DFT results

crystal & space group & case & theory & electron affinity (EA) [eV] & experimental value \\
\hline
AlN & P4$_{2}$/mnm, tetragonal & (110) surface plane, film 13.1 angstroms in thickness & r²SCAN & 3.05 & AlN (P63mc): electron affinity = 1.9 eV \\